Calculated properties

WCo4Au4 [Cm, No. 8]; r2SCAN; net magnetic moment μ 0.81 μB/atom
Co3Mo3Pt2 [Pmm2]; SOGGA; net magnetic moment μ 0.26 μB/atom
YMnFeSi2 [F222, No. 22], I-4m2 ordered phase; r2SCAN; net magnetic moment μ 0.58 μB/atom
CrNi5 [P4/mmm, No. 123]; r2SCAN; net magnetic moment μ 0.56 μB/atom